Computed values

compound; case; method; remark; result
(111) face of bare copper; ordered monolayer of the alcohol C12H26O (R-OH → RO* + ½ H2, R = dodecyl), molecules packed at 3.64 per nm², 1 to a cell; rev-vdW-DF2; -; "number of tail bonds in the gauche conformation 0 per cell; mean molecule–substrate bond count 3 per molecule; mean O_ads–Cu_surf bond length 2.04 Å"
bare m-HfO2(-111) surface; ordered monolayer of the thiol C11H24OS (R-SH → RS* + H*, R = 11-hydroxyundecyl, H* on a surface anion), molecules packed at 4.58 per nm², 2 to a cell; rev-vdW-DF2; protons moved, so the layer isn't quite the equation's product; "number of tail bonds in the gauche conformation 0 per cell; mean molecule–substrate bond count 1 per molecule; mean S_ads–Hf_surf bond length 2.76 Å"